Calculated properties

intermetallic Ti2TaCo9 [No. 123] by PW91 => electronic DOS in a window of about ±0.4 eV centered on the Fermi energy 1.309 states/eV per atom
Cu3Al [P4/mmm], neutral Al-on-Cu antisite (site 2 of 2), 32-atom cell by WC => electronic DOS in a window of about ±0.4 eV centered on the Fermi energy 0.286 states/eV per atom
Ag [No. 63] by LAK => electronic DOS in a window of about ±0.4 eV centered on the Fermi energy 0.258 states/eV per atom
Cu2H (copper hydride) [No. 12] by r2SCAN+D3(BJ)-ATM => electronic DOS in a window of about ±0.4 eV centered on the Fermi energy 0.155 states/eV per atom
intermetallic AgPtGa8 [No. 21] by optB88-vdW => electronic DOS in a window of about ±0.4 eV centered on the Fermi energy 0.362 states/eV per atom
Zr3NbN4 (zirconium niobium nitride) [No. 65], neutral oxygen interstitial (O_i), 32 atoms/cell by r2SCAN+rVV10 => electronic DOS in a window of about ±0.4 eV centered on the Fermi energy 0.322 states/eV per atom
InAlAsSb [No. 160], neutral aluminum vacancy (V_Al), 28 atoms/cell by PBEsol => electronic DOS in a window of about ±0.4 eV centered on the Fermi energy 0.409 states/eV per atom
Hf2CH [No. 166], substitutional phosphorus on the carbon site (P_C), 1-in-7 replacement by PBEsol => electronic DOS in a window of about ±0.4 eV centered on the Fermi energy 0.439 states/eV per atom
Hf6ZrC7 [R-3m], Sc substituting for Hf (site 2 of 3), 16.7% Sc by PW91 => electronic DOS in a window of about ±0.4 eV centered on the Fermi energy 0.226 states/eV per atom
TaWS2Se2 [No. 187], neutral selenium vacancy (V_Se), 24 atoms/cell by LDA (remark: doubtful) => electronic DOS in a window of about ±0.4 eV centered on the Fermi energy 0.337 states/eV per atom
TaWMoS6 (tantalum tungsten molybdenum sulfide) [No. 156], substitutional tellurium on the sulfur site (Te_S) (site 4 of 6), 1-in-24 replacement by r2SCAN+D3(BJ)-ATM => electronic DOS in a window of about ±0.4 eV centered on the Fermi energy 0.239 states/eV per atom
ReWS3Se [No. 156] by PBE (remark: doubtful: the average over energy may be far from the value at the Fermi level itself, and can even change the other way) => electronic DOS in a window of about ±0.4 eV centered on the Fermi energy 0.467 states/eV per atom
ordered Ta0.5Nb0.5N [No. 38], neutral tantalum vacancy (V_Ta), 32-atom supercell at +3% (11-20) epitaxial strain by PBE => electronic DOS in a window of about ±0.4 eV centered on the Fermi energy 0.255 states/eV per atom
ordered Ba0.5Sr0.5Si6 [No. 38] by PBE => electronic DOS in a window of about ±0.4 eV centered on the Fermi energy 0.281 states/eV per atom
ThB6 (thorium boride) [No. 221], substitutional lanthanum on the thorium site (La_Th), 1-in-4 replacement by PBEsol (remark: doubtful: the k-mesh, or the interpolation on it, may be too coarse) => electronic DOS in a window of about ±0.4 eV centered on the Fermi energy 0.224 states/eV per atom
Ta5Al2C3 (tantalum aluminum carbide) [No. 166], substitutional germanium on the aluminum site (Ge_Al), 25% Ge doping by PBE => electronic DOS in a window of about ±0.4 eV centered on the Fermi energy 0.311 states/eV per atom